a free-standing (110) film of 6 cation layers cut from rutile (P42/mnm) SnO2, 2×1 cell, bare, doped with 2 N for O and 1 O vacancy per 43 Å² cell, dopants in the outermost cation layer | r2SCAN+rVV10 (remark: not checked against measurements) | average number of cation neighbors of N: 3 | average bond length d_avg at the N site: 2.050 angstrom | average Bader effective charge of N: -1.48 e | shortest interatomic distance d(N–N): 3.97 angstrom | smallest separation between nitrogen and a vacant oxygen site: 2.82 angstrom | average change in bond vectors far from the dopants: 0.01 angstrom